Calculated properties

[MEAM (force field)] bcc molybdenum, (001) slab, 9.4 Å film: surface energy γ = 2.9 J m-2 [experiment: Mo (Im-3m): mean surface energy 1.96 J/m² (at melting point)]
[PET-OMAD-S (machine-learned potential)] lanthanum silver oxysulfide (P4/nmm), (100) slab, 8.1 Å film: surface energy γ = 0.6 J m-2
[PBEsol] K2CdZnBi2 (P-6m2), (11-20) surface, 7.2 Å film: surface energy γ = 0.4 J m-2
[LDA] Al2 Ga2 In1 Sb5 (R3m), (112̄0) slab, 6.7 Å film (remark: doubtful: it includes the strain energy of another functional's geometry): surface energy γ = 0.6 J m-2
[LDA] Mg4 O5 Zn1 (Immm), (010) slab, 4.2 Å film (remark: doubtful: it includes the strain energy of another functional's geometry): surface energy γ = 1.2 J m-2
[PBE] cadmium monoantimonide (Pbca), (001) slab, 8.7 Å film: surface energy γ = 0.2 J m-2
[PBEsol] Al1 N1 W2 (P6₃/mmc), (101̄0) slab, 7.4 Å film (remark: doubtful: it includes the strain energy of another functional's geometry): surface energy γ = 3.0 J m-2
[r2SCAN] V3B2 (P4/mbm), (100) surface, 5.7 Å film: surface energy γ = 4.1 J m-2